According to DFT (LDA), a rocksalt MgO/BeO (110) superlattice (3:1 cation layers per repeat, no external stress) (remark: not checked against measurements) has an energy relative to 0.75 rock-salt MgO + 0.25 wurtzite BeO of 263.8 meV per formula unit.